First-principles data

compound & space group & case & functional & result \\
\hline
CdBeS$_2$ & Pna2$_1$ & - & r2SCAN & formation energy -0.98 eV/atom \\
ilmenite-type MnSnO$_3$ & - & neutral O monovacancy & r2SCAN+U & ΔM$_{tot}$ per vacancy 0.00 Bohr magnetons \\
NaCu4Cd8 & I4/mmm & - & r2SCAN+rVV10 & elongation of the equilibrium crystal shape 1; flatness of the equilibrium crystal shape 1.03; area fraction of the dominant facet family in the Wulff shape 25 %; average surface energy of the equilibrium crystal shape 1.054 J/m2; formation energy ΔE$_f$ for a 5 nm crystallite 0.115 eV/atom; sphericity Ψ of the equilibrium particle shape 0.97 \\
NaSr$_5$Ge$_5$N$_2$ & Pmmn & - & r2SCAN & formation energy -0.68 eV/atom \\